Simulation summary

We ran HSE on chalcopyrite CuGaTe₂ and found that its atomic volume is 27.6 Å³ per atom.